Simulation summary

rhombohedral HoAu3Ga7 (No. 167); r²SCAN, for the best-conducting or the mean polarisation (remark: above a zero of ε1 at 0.71 eV that is too damped to count); ħω_p of the lowest plasmon (most conductive polarisation or polarisation average) 14.67 eV
tetragonal HfTaN (No. 129); PBEsol; magnetic moment 0.00 μB per atom